According to r2SCAN+rVV10, BrClSr₂Te (space group C2/m, monoclinic) has an electron DOS effective mass of 0.82 m0, an effective DOS Nc (T = 300 K) of 1.9e+19 cm^-3, an energy separation to the next conduction band of 0.35 eV, a hole effective mass mh* of 1.1 m0, a valence-band density-of-states effective mass of 2.9 m0 and a VB effective density of states at 300 K of 1.2e+20 cm^-3.
According to r2SCAN+U+rVV10, LiCo(CO₃)₂·4H₂O (space group Cc, monoclinic) has a heat of formation of -1.29 eV per atom.
At the DFT-r2SCAN level, Au₄Mg₂Sr₃ (space group C2/m, monoclinic) shows a spectral reflectance R(λ) at 450 nm of 59 %, a spectral reflectance R(λ) at 550 nm of 68 %, a spectral reflectance R(λ) at 633 nm of 65 % and a spectral reflectance R(λ) at 650 nm of 65 %.
According to DFT-r2SCAN, AuPd₂Ti₂ (space group Cmcm, orthorhombic) has a principal component of the electric field gradient at the titanium site of -1.09 ×10²¹ V/m², an asymmetry parameter η of the Ti EFG tensor of 0.78, a magnitude of e²qQ/h at the Ti site of 6.48 MHz, a highest pure quadrupole resonance frequency of titanium of 1.30 MHz, a principal component of the electric field gradient at the palladium site of -4.56 ×10²¹ V/m² and an asymmetry parameter η of the Pd EFG tensor of 0.14.
According to r2SCAN+rVV10, Bi₂SrZn₂ (space group I4/mmm, tetragonal) has a mean atoms-in-molecules (AIM) basin volume for Sr of 21.8 Å3, a mean atoms-in-molecules (AIM) basin volume for Zn of 20.8 Å3 and a mean atoms-in-molecules (AIM) basin volume for Bi of 35.5 Å3.
At the r2SCAN+rVV10 shifted to the HSE06 gap level, K₃SmTb₂Te₆ (space group C2/m, monoclinic) (remark: 4f levels left out) shows a theoretical blueshift of the absorption onset from the bandgap of 0.93 eV, a threshold energy for direct absorption of 10 per micrometer of 2.90 eV, a coefficient of direct absorption for 589 nm light of 0.00 per μm and an ideal solar conversion efficiency of a 0.5 micron thick PV cell without phonon-assisted absorption of 4.4 %.
According to r2SCAN+rVV10, C₂₈H₄₀Cl₄N₂Nb (space group P1, triclinic) has a principal component of the electric field gradient at the niobium site of 3.58 ×10²¹ V/m², an asymmetry parameter η of the Nb EFG tensor of 0.65, a magnitude of e²qQ/h at the Nb site of 27.7 MHz and a highest pure quadrupole resonance frequency of niobium of 4.45 MHz.
At the DFT-r2SCAN level, Ag₃BiF₆ (space group P2₁/c, monoclinic) shows an occupation n_2p per F atom of 5.7 and a mean energy of the filled fluorine 2p states measured from the valence band edge of -4.20 eV.
At the r2SCAN+U level, Cr₃LiO₈ (space group C2/m, monoclinic) shows an E_above_hull of 0.0 meV per atom and a density of 3.44 g/cm³.
According to DFT-r2SCAN, ZrTi2C2 (space group R-3m) has a mean atoms-in-molecules (AIM) basin volume for Zr of 11.5 Å3, a mean atoms-in-molecules (AIM) basin volume for Ti of 13.6 Å3 and a mean atoms-in-molecules (AIM) basin volume for C of 14.2 Å3.
At the DFT-r2SCAN level, Ag₆Au₁₂Cu (space group R3̄, rhombohedral) shows an average Bader charge of Cu of 0.31 e, an average Bader charge of Ag of 0.18 e and an average Bader charge of Au of -0.12 e.
According to DFT-r2SCAN, GaIr₂Ti₃ (space group P4/mmm, tetragonal) has a Fermi-level density of states of 0.62 per eV per atom.
At the r2SCAN+rVV10 level, AcCeLi₂Se₄ (space group P2/m, monoclinic) shows a b-axis hole effective mass of 27 m0.
At the r2SCAN+U level, Ca2MnGaO5 (space group Ima2) shows a principal component of the electric field gradient at the calcium site of -1.85 ×10²¹ V/m², an asymmetry parameter η of the Ca EFG tensor of 0.95, a magnitude of e²qQ/h at the Ca site of 1.83 MHz, a highest pure quadrupole resonance frequency of calcium of 0.354 MHz, a principal component of the electric field gradient at the manganese site of 1.17 ×10²¹ V/m² and an asymmetry parameter η of the Mn EFG tensor of 0.09.
According to DFT-HSE06, KTlPbS2 (space group C2/m) has a theoretical minimum direct band gap of 1.67 eV, a theoretical band-gap energy (incl. SOC) of 1.56 eV and a theoretical spin-orbit-corrected direct band-gap energy of 1.56 eV.
According to DFT-r2SCAN, lanthanum nickel carbide (LaNiC₂) (space group Cc, monoclinic) has a real permittivity ε′ at 633 nm of 9.7 and a dielectric loss factor ε″ at 633 nm wavelength of 16.
At the DFT-r2SCAN level, La7Zn3N2 (space group Cmmm) shows a spectral reflectance R(λ) at 450 nm of 55 %, a spectral reflectance R(λ) at 550 nm of 60 %, a spectral reflectance R(λ) at 633 nm of 60 % and a spectral reflectance R(λ) at 650 nm of 60 %.
At the DFT-r2SCAN level, InNi₂Sr₂ (space group Cmmm, orthorhombic) shows a product of resistivity and electron mean free path along the least favourable axis of 19.1 ×10⁻¹⁶ Ω m² and a current spin polarization of 19 %.
According to DFT-r2SCAN, In₂MoPt₉ (space group P4/mmm, tetragonal) has an occupation n_5p per In atom of 2.1 and an occupied In 5p band centre relative to EF of -4.86 eV.
According to DFT-r2SCAN, CaLa3Zn3 (space group Cmmm) has a principal component of the electric field gradient at the calcium site of -2.33 ×10²¹ V/m², an asymmetry parameter η of the Ca EFG tensor of 0.39, a magnitude of e²qQ/h at the Ca site of 2.30 MHz and a highest pure quadrupole resonance frequency of calcium of 0.485 MHz.
At the r2SCAN+rVV10 level, RbHg3Cl7 (space group C2/m) shows an electron band mass of 0.50 m0.
According to DFT-r2SCAN, Cu₃DyGa₂ (space group P6/mmm, hexagonal) has an unscreened Drude ħω_p of 5.30 eV, a minimum principal-axis bare plasma energy ħω_p,min of 5.00 eV, a lowest plasmon energy of 14.81 eV, a localized surface plasmon resonance quality factor −ε1/ε2 at 633 nm of 0.31, a total solar absorptance of an opaque surface of 38 % and a T_lum (film thickness 10 nm) of 33 %.
At the DFT-r2SCAN level, B₂CoV₂ (space group P4/mbm, tetragonal) shows a plasma frequency ωp of 3.31 eV, an rms band velocity at the Fermi level of 3.31 ×10⁵ m/s, a figure of merit ρ0λ of 15.8 ×10⁻¹⁶ Ω m², a ħω_p,min of 3.09 eV, an ωp,max of 3.70 eV and a resistivity scaling figure of merit ρλ for the best axis of 13.0 ×10⁻¹⁶ Ω m².
According to DFT-r2SCAN, Sr2Ag4Zn3Ga (space group P-4m2) has an elastic stiffness C11 of 90.7 GPa, an elastic stiffness C12 of 30.7 GPa, an elastic stiffness C13 of 55.7 GPa, an elastic stiffness C33 of 69.4 GPa, an elastic stiffness C44 of 21.4 GPa and an elastic stiffness C66 of 7.5 GPa.